Computed values

1. P on Si's site with added H near the interface of HfO2/SiO2 on Si(001), 2.1 Å into the Si from interface 1, the upper (001) face of Si against SiO2: r2SCAN (remark: one site in one model; includes a wider rearrangement of the stack; not checked against measurements) passivation reaction energy referenced to molecular H2 (E_F at Si mid-gap, negative = exothermic) -0.68 eV
2. W replacing Zn, plus added H, near the interface of an amorphous Al2O3 layer on amorphous InGaZn4O7, 6.9 Å into the amorphous InGaZn4O7 from interface 1: HSE06 (remark: one site in one model; not checked against measurements) passivation energy with respect to molecular H2 for E_F at midgap of amorphous InGaZn4O7 (exothermic < 0) -0.88 eV
3. V_O–H complex near the a-La2O3/a-SiO2 interface, 2.4 Å into the amorphous La2O3 from interface 1: HSE06 (remark: one site in one model; a lower structure may be missing; the passivant doesn't stay bonded at the defect; an unsure charge correction; its depth differs with its charge; not checked against measurements) passivation energy with respect to molecular H2 for E_F at midgap of amorphous La2O3 (exothermic < 0) -1.23 eV
4. V_O–H complex near the a-HfO2/a-InGaZnO4 interface, 1.9 Å into the amorphous HfO2 from interface 1: HSE06 (remark: one site in one model; includes a wider rearrangement of the stack; a lower structure may be missing; the passivant doesn't stay bonded at the defect; not checked against measurements) passivation energy with respect to molecular H2 for E_F at midgap of amorphous InGaZnO4 (exothermic < 0) -2.39 eV